Calculated properties

With r2SCAN, we obtain for hexagonal CdZn (P-6m2, #187) a DOS within ~0.2 eV of EF of 0.284 states/eV per atom and a ⟨vF⟩ of 12.45 10⁵ m/s.